compound & case & functional & remark & result \\
\hline
bilayer of MoSSe (S-Mo-Se from the bottom) on MoSSe (Se-Mo-S from the bottom) sliding from AbA BcB to AbA CaC stacking & ε$_{xx}$ = ε$_{yy}$ = +2%, atomic planes listed from the bottom, A/B/C for anions and a/b/c for cations & rev-vdW-DF2 & not checked against measurements; sensitive to the choice of valence shells & interlayer binding energy 22.51 meV/Å²; sliding barrier 18.87 meV per unit cell; sliding barrier per area 2.010 meV/Å²; peak interlayer shear stress 535 MPa \\
parallel two-layer GaS with the top layer sliding from BccB to CaaC over an AbbA bottom layer & stacking sequence read from the bottom up, capital letters denote anions & rev-vdW-DF2 & not checked against measurements; this method probably binds layers somewhat too strongly & interlayer binding energy 15.79 meV/Å²; sliding barrier 13.35 meV per unit cell; sliding barrier per area 1.189 meV/Å² \\